Compound & Space group & System & Functional & Remark & Result \\
\hline
amorphous Si$_{3}$N$_{4}$ surface with 4.3 NH$_{2}$ and 4.3 NH groups per nm² & - & surface N atom (bonded to 2 H and Si, and to Mo of the adsorbate; donating 2 H bonds to N; 0.7 Å below the adsorbate-free surface's top heavy atom) beside intact adsorbed Mo(NMe2)4, coverage 0.86 × 10¹⁴ cm⁻² & HSE06 ΔSCF on r2SCAN+rVV10 geometries & its lab check passed, but had no case like this; one small patch, and a learned potential made the glass; the surface is metastable, as it has a lower form; partly dissociated, with a bond stretched by over 18%; a bond of the surface opens & N 1s XPS peak position on a binding-energy scale zeroed at the adsorbate-free surface's vacuum level and calibrated with one measured line 402.72 eV; N 1s BE shift from the substrate signal 1.65 eV \\
indium gallium oxide (amorphous, 2 In per 1 Ga) & - & O atom (bonded to 3 In; 1.54 Å from the defect) at an O vacancy holding two H (charge +2; as one H on metal and a hydroxyl; the missing O was bonded to 3 In and 1 Ga; nearest metals In at 2.1 Å, Ga at 2.1 Å, In at 2.4 Å, In at 2.6 Å and In at 3.3 Å) & r2SCAN meta-GGA & such values missed their lab check; a learned potential made the glass & ¹⁷O quadrupolar coupling constant C_Q -2.87 MHz; quadrupolar asymmetry parameter η$_{Q}$ 0.35 \\
TiN & Fm-3m & step along [011] on the (100) surface, unreconstructed, one layer high, from the vicinal (3 -1 1) surface with terraces 4.5 Å wide, second lowest-energy edge termination in PBEsol at midway chemical potentials, whose least coordinated atom is Ti with 3 neighbours, with 0.5 fewer N atoms per period than the crystal and its terraces would have, for the Ti atom with 3 neighbours within 2.53 Å & DFT (PBEsol) & - & outward displacement from the bulk position normal to the vicinal surface -0.19 Å; average change from bulk in the lengths of bonds to neighboring atoms -6.1 %; centroid of the occupied d-projected DOS with respect to E$_{F}$ -2.72 eV \\
the gas-phase reaction Si(NH2)(NMe2)3 → Si(NMe2)3 + NH2 & - & - & a collision-limit estimate on ωB97M-V//PBE0-D3(BJ) & not checked against measurements & log10 of an upper bound on the high-pressure rate constant in s⁻¹ at 200 °C -33.1; log10 of an upper bound on the high-pressure rate constant in s⁻¹ at 300 °C -24.0; log10 of an upper bound on the high-pressure rate constant in s⁻¹ at 400 °C -17.7 \\
tungsten & Im$\bar{3}$m, No. 229 & tensile loading in the [110] direction, uniaxial stress state & r2SCAN meta-GGA & past the first instability in r2SCAN & min. W-W distance at max. stress (neighbors defined at zero strain) 2.63 Å; max. W-W interatomic distance at max. stress (zero-strain neighbor list) 3.58 Å \\
α-cristobalite SiO$_{2}$ (101) with silanol number α$_{OH}$ = 4.9 nm⁻² (single silanols) & - & C atom (in C8H13HfO; bonded to 3 H and C) of the adsorbed product of the step O-H* + Hf(MeCp)2Me(OMe) → O-Hf(MeCp)Me(OMe)* + MeCpH, coverage 0.61 × 10¹⁴ cm⁻² & r2SCAN+rVV10 & the product may have lower forms & internuclear distance of the carbon-hydrogen bond 1.09 Å; internuclear distance of the carbon-carbon bond 1.49 Å; z coordinate relative to the highest non-hydrogen atom of the slab without adsorbate 4.9 Å \\
monoclinic HfO2 & P21/c & C on O's site next to Y on Hf's site, charge +3, at a 3-fold site of O, C1 symmetry, local vibrational mode: the highest of 2, mainly a stretch of O-C & RPBE at r2SCAN's lattice & its lab check passed, but had no case like this & harmonic wavenumber ν̃ 1336 cm-1 \\
antipolar o-phase of Hf$_{0.5}$Zr$_{0.5}$O$_{2}$ with space group P 2_1/b 2_1/c 2_1/a (Pbca) & - & polar-phase (001) in-plane lattice, ε$_{∥}$ = +3%, this phase in its lowest-energy epitaxial orientation, single quasirandom Hf$_{16}$Zr$_{16}$O$_{64}$ supercell & r2SCAN+rVV10 & - & Q$_{Bader}$(Hf), mean 2.73 e; Q$_{Bader}$(Zr), mean 2.69 e; Q$_{Bader}$(O), mean -1.36 e \\
4H-SiC & P63mc & Pb on C's site, on the 2b site with 4 Si neighbours at a mean 1.88 Å & DD-RSH-CAM & - & highest stable charge state 3 e; lowest value of q among the stable charge states 0.00 e \\
adsorbed CHNH$_{2}$ on Al/Rh-terminated RhAl(110) & - & - & rev-vdW-DF2 & this method missed its lab check & formation energy E$_{f}$ with respect to gaseous CH$_{4}$, NH$_{3}$ and H$_{2}$ 1.17 eV \\
adsorbed CH$_{2}$CHC on Al/Sc-terminated Al$_{3}$Sc(111) & - & - & RPBE//rev-vdW-DF2 & the same calculation in rev-vdW-DF2 missed its lab check & formation energy referenced to gas-phase CH$_{4}$ and H$_{2}$ 4.35 eV \\
Al substituting for Hf paired with an O vacancy at the 180° domain wall on (010) in polar orthorhombic (Pca2₁) Hf$_{0.5}$Zr$_{0.5}$O$_{2}$ & - & with tetragonal displacements inverted across the wall and no slip of the polar layers, giving local Pbca order, alternating cation planes normal to c, defect associate of charge +1 occupying (0, 0, 0) and (0.25, -0.25, -0.25) in reduced coordinates of the nonpolar parent, 3-fold oxygen site, 53 Å² of wall per associate, wall motion taking oxygen across the cation plane & LDA on r2SCAN+rVV10 geometries & not checked against measurements; a well on the path isn't counted; uncorrected for its images' field, which can attract the wall & largest overall uphill energy for the domain wall to get past the defect, easier of the two directions 0.936 eV; overall activation energy for the domain wall to cross the defect, harder direction 1.691 eV \\
low-density amorphous structure of InGaZnO$_{4}$ at 5.24 grams per cubic centimetre & - & O atom (bonded to 4 In; 2.92 Å from the defect) at an O vacancy holding two H (charge +2; as one H on metal and a hydroxyl; the missing O was bonded to 2 In and 1 Ga; nearest metals Ga at 1.8 Å, In at 2.3 Å, In at 2.4 Å, Ga at 3.2 Å and In at 3.4 Å) & r2SCAN meta-GGA & such values missed their lab check; a learned potential made the glass & ¹⁷O quadrupolar coupling constant C_Q 3.42 MHz; quadrupolar asymmetry parameter η$_{Q}$ 0.71 \\
gaseous TaCl3Br & - & name: bromotrichlorotantalum & ωB97M-V//ωB97X-D3(BJ) & a ground state's spin is unsure & energy change of the anion on relaxation from the neutral geometry -0.29 eV \\
H$_{2}$S on Ge(100)(2×1) with a single OH and a single H on each dimer, the OH groups aligned on one side of the row & - & 0.78 intact molecules per nm² & r2SCAN+rVV10 & - & net QTAIM charge of the adsorbate 0.01 e; adsorbate-induced shift of the vacuum level 0.24 eV \\
acetylacetone (enol) adsorbed on hydroxylated rutile SnO2(110), with 4.7 terminal OH and 4.7 bridging OH per nm² & - & coverage 0.78 per nm², intact & RPBE-D3//r2SCAN+rVV10 & not checked against measurements; depends on the slab's thickness & energy of adsorption, negative when adsorption is favorable -0.64 eV \\
Si(111):F with one F per top Si & - & etch step (*Si)3Si• + SF4(g) → (*Si)3SiF + SF3(g) (the dangling bond taking F from SF4), periodic surface cell, 1.15 nm² in area & rev-vdW-DF2//r2SCAN+rVV10 & not checked against measurements & reactant adsorption energy before reaction (negative means binding) -0.29 eV; reaction energy at infinite separation of both reactants and products -1.65 eV; reaction energy before product desorption, relative to the separated reactants -1.79 eV; E$_{des}$(product) 0.13 eV \\
As substituting for Si at the coincidence interface of B20 CoSi(001) with Ta-terminated WC-type TaN(0001) & - & A = 1.54 nm² per solute, coincidence lattice of 8:21 surface meshes, azimuthal rotation 0°, TaN strained by -0.5% and -1.5% & DFT (PBEsol) & not checked against measurements; an idealized interface, with no sites tried inside the TaN; the interface was relaxed in a higher electronic state & solute segregation energy to the energetically preferred site from a substitutional site in bulk CoSi (negative if bound) -0.58 eV \\
sapphire (aluminium oxide) & - & N at an interstitial site, charge +2, spin 1/2, about C1 symmetry, nucleus: N with 2 O at 1.33 to 1.37 Å and 1 Al at 1.92 Å, part of the defect and with the most spin & HSE06 hybrid DFT & a lower, rearranged state exists & ¹⁴N isotropic hyperfine coupling constant 52.8 MHz; ¹⁴N anisotropic hyperfine constant b (A∥ = a + 2b) 44.0 MHz; ¹⁴N nuclear quadrupole coupling constant 5.28 MHz; electric field gradient asymmetry parameter 0.31; site spin magnetisation (Voronoi-cell integration) 0.681 electrons; s-projected spin magnetization within the atom's PAW sphere 0.027 electrons \\
theta-TaN & P-6m2 & Mn migration by the vacancy mechanism, path: the lowest for long-range travel within one plane, on Ta's site, paired with a vacancy of Ta & r2SCAN meta-GGA & not checked against measurements & lowest eigenvalue of the saddle-point elastic dipole tensor relative to the orientation-averaged ground state (positive for lattice expansion) 1.6 eV; middle principal value of the elastic dipole difference between the transition state and the orientational average of the ground state, positive for expansion 2.4 eV; ΔP$_{max}$, largest principal elastic dipole of the transition state after subtracting the orientation-averaged ground-state dipole (positive for dilatation of the crystal) 15.7 eV \\
MoO$_{2}$Cl on Mo(110) & - & - & detailed balance with unit sticking on r2SCAN+rVV10//rev-vdW-DF2 & the same calculation in rev-vdW-DF2 missed its lab check on binding energies; some starts fell apart, so it may be short-lived & log10(k$_{des}$/s⁻¹) at 200 °C -43.9; log10(k$_{des}$/s⁻¹) at 300 °C -33.0; log10(k$_{des}$/s⁻¹) at 400 °C -25.3 \\
interstitial-type O defect near the boundary of non-crystalline SiO$_{2}$ on non-crystalline InGaZnO$_{4}$ & - & in a-InGaZnO$_{4}$, 6.2 Å from interface 2, bonded to 1 In, 1 O and 1 Zn for q = +2, to 2 Ga, 1 In and 1 Zn for q = -2 & HSE06 hybrid DFT & one site in one model; the defect moves or rebonds away from this site; not converged with the cell's size; an unsure charge correction; this method missed its lab check & (+2/0) charge transition level above the VBM of amorphous InGaZnO$_{4}$ 1.33 eV; (+2/0) charge transition level below the CBM of amorphous InGaZnO$_{4}$ 1.30 eV; (+2/0) charge transition level above the VBM of amorphous SiO$_{2}$ 2.51 eV; (+2/0) charge transition level below the CBM of amorphous SiO$_{2}$ 4.97 eV \\
hydrogen abstraction from NH$_{3}$* by acac*, yielding NH$_{2}$* and Hacac*, on Ir(211) & - & Hacac: acetylacetone (enol), acac: acetylacetonate & rev-vdW-DF2 & not checked against measurements & reaction energy relative to isolated adsorbed species, without coadsorbate interactions -0.02 eV \\
second transition state in the aqueous oxidation of the Ge-Si bond of Ge(SiH3)F2-SiH3 (a cluster model of SiGe) by H2O2 & - & 3 further explicit waters, etchant at 1 mol/L, multistep oxidation; at this point: Ge-O forms, O-O breaks and H transfer & B3LYP-D4/C-PCM & - & Ge–Si(leaving group) distance 4.388 Å; absolute value of the imaginary frequency 429 cm-1; incipient Ge–O bond length 2.609 Å; entering group–reaction centre–leaving group angle 74 deg \\
ZrO2 & Pca21 & Ca on Zr's site & DD-RSH-CAM & - & distance between Ca and its nearest neighbor O in the 0 charge state 2.12 Å; distance of the Ca atom from the lattice site, charge 0 0.23 Å; distance between Ca and its nearest neighbor O in the -2 charge state 2.21 Å; distance of the Ca atom from the lattice site, charge -2 0.06 Å \\
amorphous Ta2O5 with 4.7 OH per nm² & - & reaction MoOCl4 → MoOCl3* + Cl* (with one of the surface's O pulled off it and onto the Mo), 1.27 nm² cell & r2SCAN+rVV10 & one patch of a glass that a learned potential made; the slab has a lower form & Bader atomic charge of the Ta atom taking part in the reaction, at the transition state 3.00 e; Bader atomic charge of the O atom taking part in the reaction, at the transition state -1.09 e; Bader atomic charge of the Mo atom taking part in the reaction, at the transition state 2.55 e; Bader atomic charge of the Cl atom taking part in the reaction, at the transition state -0.68 e \\
otherwise H-covered Si0.5Ge0.5(001)-2×1 & - & gain peak (mostly the symmetric Si-H stretch of SiH3 bonded to Si) in the infrared difference spectrum (after less before, reacting groups only, field normal to the surface, 20 cm-1 line width) of the step Si2H6(g) → SiH3* + SiH3* (at the two atoms of one dimer (bare Si and bare Si)), 2.5 nm² cell & r2SCAN+rVV10 & the product may have lower forms & band position (harmonic approximation) 2197 cm-1 \\
polar orthorhombic ZrO$_{2}$ with Ge substituting for 6.25% of the cations & - & (001) film, -2% biaxial strain, Zr$_{30}$Ge$_{2}$O$_{64}$ SQS cell, single domain, axis 1 = long axis, axis 3 ∥ P (fluorite reference) & r2SCAN+rVV10 & not checked against measurements & elastic stiffness coefficient c11 (Voigt notation) 400 GPa; elastic stiffness coefficient c22 (Voigt notation) 385 GPa; elastic stiffness coefficient c33 (Voigt notation) 411 GPa; elastic stiffness coefficient c23 (Voigt notation) 146 GPa; elastic stiffness coefficient c13 (Voigt notation) 123 GPa; elastic stiffness coefficient c12 (Voigt notation) 175 GPa \\
a-In–Ga–Zn–O with cation ratio In:Ga:Zn = 4:2:3 & - & O atom (bonded to 2 In and 1 Ga; 3.46 Å from the defect) at interstitial H (charge -1; as a hydroxyl; nearest metals Zn at 2.4 Å, Zn at 2.6 Å, Ga at 2.7 Å, In at 2.8 Å and In at 2.8 Å) & r2SCAN meta-GGA & such values missed their lab check; a learned potential made the glass; metals trap two of the electrons, and in HSE06 such forms are almost never as stable as charge +1 & ¹⁷O quadrupolar coupling constant C_Q 2.27 MHz; quadrupolar asymmetry parameter η$_{Q}$ 0.29 \\
the gas-phase ligand exchange RhCl3 + Zn(C2H5)2 → Rh(C2H5)Cl2 + Zn(C2H5)Cl & - & - & PW6B95-D3(BJ)//ωB97X-D3(BJ) & not checked against measurements; a ground state's spin is unsure & ΔH$_{r}$(T = 298 K) -190.0 kJ mol⁻¹ \\
Ba-substituted perovskite SrTiO$_{3}$ (3 Ba on Sr sites per 4 formula units) & - & lowest arrangement found, (111) film clamped to the lattice of SrRuO3, space group Pm, pseudocubic axes a ≤ b ≤ c & DFT (PBEsol) & not checked against measurements; for one orientation of the dopants & a-axis length 3.933 Å; b-axis length 3.935 Å; unit-cell edge length c 3.935 Å; formula unit volume V$_{fu}$ 60.86 Å³; average bond angle at the anions bridging octahedra 174.1 deg; max. cell-angle deviation from 90° 1.0 deg \\
reaction Ru(CH3C(O)CHC(CH2)O)(acac)(CO)2* → Ru(acac)(CO)2* + CH3C(O)CHC(CH2)O* on Ru(0001) precovered with 15.7 Si per nm² & - & 1.59 nm² cell, acac: acetylacetonate & harmonic transition-state theory on rev-vdW-DF2 & this method missed its lab check on clean surfaces' barriers; an adsorbed state may be short-lived; the search may have missed a lower arrangement of the layer; the barrier may be far too high, as the top wasn't joined to the reactant; no saddle, as the path falls straight to the products; further bonds break past the saddle & log10 k$_{f}$(200 °C) in s⁻¹ 7.2; log10 k$_{f}$(300 °C) in s⁻¹ 8.0; log10 k$_{f}$(400 °C) in s⁻¹ 8.5 \\